Calculated properties

- tetragonal BiTaTi (space group P4/nmm): SevenNet-0 (machine-learned potential) bulk modulus K 110 GPa
- tetragonal CuMoTi (space group P4/nmm): EAM (force field) bulk modulus K 141 GPa
- monoclinic NiCoPtIr3 (space group Pc), superlattice with 2/2 periodicity: PET-OMat-S (machine-learned potential) bulk modulus K 264 GPa
- rhombohedral Bi2Ru3Ti2 (space group R3m): MACE-MPA-0 (machine-learned potential) bulk modulus K 175 GPa